Computed values

crystal  system  functional  remark  Et − Ev (+3/+2), a-InGaZnO₄ [eV]  Et − Ev (+2/+1), a-InGaZnO₄ [eV]  Et − Ev (+1/0), a-InGaZnO₄ [eV]
a Si vacancy with added 3 H near the interface of amorphous SiO2 on amorphous InGaZnO4  1.8 Å into the amorphous SiO2 from interface 1  HSE06  one site in one model; a metastable level; includes a wider rearrangement of the stack; this method missed its lab check  1.25  0.72  1.38